{"compound": "tetragonal ScTiCu4Al2", "space_group": "I4_1/amd, No. 141", "system": "(110) slab, 4.3-Å-thick slab", "method": "DFT-HSE06", "remark": "doubtful: it includes the strain energy of another functional's geometry", "surface energy [J/m2]": 1.75}
{"compound": "monoclinic Ag2Zn8Ga", "space_group": "C2/m, No. 12", "system": "(100) slab, 6.7-Å-thick slab", "method": "N12", "work function [eV]": 4.06}
{"compound": "rhombohedral CaAu2Al", "space_group": "R-3m, No. 166", "system": "(11-20) slab, 6.7-Å-thick slab", "method": "DFT-HSE06", "remark": "doubtful: it includes the strain energy of another functional's geometry", "surface energy [J/m2]": 0.90}
{"compound": "tetragonal AgCuAl2Te4", "space_group": "I-4, No. 82", "system": "Bi_Te, site fraction 1/16", "method": "DFT-HSE06", "substitution energy [eV]": 2.02}
{"compound": "Na2BaFeV2O8", "space_group": "P-3m1", "method": "DFT-PBEsol", "formation energy [eV/atom]": -2.34}
{"compound": "rhombohedral Li2NiO6I", "space_group": "R3, No. 146", "system": "Cu_Ni, site fraction 1/4", "method": "r²SCAN+rVV10", "density of states within about 0.4 eV of the Fermi level [states/eV per atom]": 0.190, "spin polarisation near the Fermi level [%]": 55.60, "net spin moment of the cell [μB]": 5, "largest spin moment on one atom [μB]": 1.001}
{"compound": "tetragonal Sc4Pd5Ag", "space_group": "P4/mmm, No. 123", "system": "(110) slab, 9.3-Å-thick slab", "method": "DFT-PBEsol", "remark": "doubtful", "density of states within about 0.2 eV of the Fermi level [states/eV per atom]": 0.538}
{"compound": "Ta2MoAlN2", "space_group": "P4/nmm", "system": "Fe substituting for Al, 1 in 8", "method": "DFT-r2SCAN", "density of states within about 0.4 eV of the Fermi level [states/eV per atom]": 0.283}
{"compound": "tetragonal Ga3BP4", "space_group": "P-4m2, No. 115", "system": "Zn_Ga (site 2 of 2), site fraction 1/12", "method": "DFT-HSE06", "remark": "doubtful: it includes the strain energy of another functional's geometry", "substitution energy [eV]": 1.08}
{"compound": "tetragonal YTi2Rh2", "space_group": "I4/mmm, No. 139", "system": "neutral V_Y, vs. pure elements, 25 atoms/cell", "method": "mBEEF", "remark": "doubtful: it includes the strain energy of another functional's geometry", "formation energy [eV]": 3.83}
{"compound": "monoclinic WMoS2Te2", "space_group": "Pm, No. 6", "system": "free-standing 2D crystal, 3-layer slab", "method": "rVV10", "remark": "doubtful", "electron affinity [eV]": 4.98}
{"compound": "monoclinic AgCdGaTe3", "space_group": "Cm, No. 8", "system": "(010) slab, 6.7-Å-thick slab", "method": "DFT-HSE06", "calculated smallest direct gap [eV]": 1.947}
{"compound": "orthorhombic CsRbPtBi2", "space_group": "Cmcm, No. 63", "method": "DFT-HSE06", "mean distance from Rb to its 2 nearest neighbours [Å]": 3.330}
{"compound": "rhombohedral SrMnF6", "space_group": "R-3m, No. 166", "method": "DFT-r2SCAN", "net magnetic moment [μB/atom]": 0.38}
{"compound": "GaSeF", "space_group": "Pnnm", "system": "sheet, 1 layer", "method": "HSE06+D3", "mean distance to the nearest neighbour [Å]": 1.988, "height between the outermost atoms [Å]": 4.191, "lattice constant a [Å]": 3.792, "lattice constant b [Å]": 5.220}
{"compound": "triclinic Ti5Mo", "space_group": "P-1, No. 2", "system": "neutral V_Ti (13-fold site), molybdenum-rich, 36 atoms/cell", "method": "SevenNet-l3i5 (machine-learned potential)", "formation energy [eV]": 1.46}